First-principles data

MgZr$_{4}$N$_{5}$ [I4/m] / r2SCAN meta-GGA / elongation of the equilibrium shape 1.01 / flatness of the equilibrium shape 1 / mean surface energy of the equilibrium shape 1.55 J/m² / formation energy of a 5 nm particle -1.658 eV per atom / sphericity of the equilibrium shape 0.81
W$_{2}$N$_{3}$ [Cm] / r2SCAN meta-GGA / elongation of the equilibrium shape 1.03 / flatness of the equilibrium shape 1.17 / share of the equilibrium shape on its main form of face 22 % / mean surface energy of the equilibrium shape 2.48 J/m² / formation energy of a 5 nm particle -0.349 eV per atom / sphericity of the equilibrium shape 0.95
Sc$_{6}$RuTe$_{2}$ [P$\bar{6}$2m] / r2SCAN+rVV10 / elongation of the equilibrium shape 1.51 / flatness of the equilibrium shape 1 / share of the equilibrium shape on its main form of face 61 % / mean surface energy of the equilibrium shape 1.08 J/m² / formation energy of a 5 nm particle -0.612 eV per atom / sphericity of the equilibrium shape 0.92
Ba$_{3}$AlO$_{5}$ [I4/mcm] / r2SCAN meta-GGA / elongation of the equilibrium shape 1.11 / flatness of the equilibrium shape 1 / share of the equilibrium shape on its main form of face 78 % / mean surface energy of the equilibrium shape 0.62 J/m² / formation energy of a 5 nm particle -2.757 eV per atom / sphericity of the equilibrium shape 0.91
Cs$_{2}$PbC$_{14}$Bi$_{6}$ [P$\bar{3}$] / r2SCAN+rVV10 / elongation of the equilibrium shape 1 / flatness of the equilibrium shape 5.19 / share of the equilibrium shape on its main form of face 72 % / mean surface energy of the equilibrium shape 0.32 J/m² / formation energy of a 5 nm particle 0.085 eV per atom
SbTe [P-3m1] / rev-vdW-DF2 / elongation of the equilibrium shape 1 / flatness of the equilibrium shape 2.19 / share of the equilibrium shape on its main form of face 46 % / mean surface energy of the equilibrium shape 0.32 J/m² / formation energy of a 5 nm particle -0.001 eV per atom / sphericity of the equilibrium shape 0.82
Sr5Pt2CuAgSb4Cl2 [P2/m] / r2SCAN+rVV10 / elongation of the equilibrium shape 1.05 / flatness of the equilibrium shape 4.26 / share of the equilibrium shape on its main form of face 70 % / mean surface energy of the equilibrium shape 0.40 J/m² / formation energy of a 5 nm particle -1.192 eV per atom / sphericity of the equilibrium shape 0.64
La$_{5}$AsSe$_{4}$ [I4/mmm] / r2SCAN+rVV10 / elongation of the equilibrium shape 1 / flatness of the equilibrium shape 1.11 / share of the equilibrium shape on its main form of face 64 % / mean surface energy of the equilibrium shape 0.72 J/m² / formation energy of a 5 nm particle -2.016 eV per atom / share of the equilibrium shape on {001} 36 %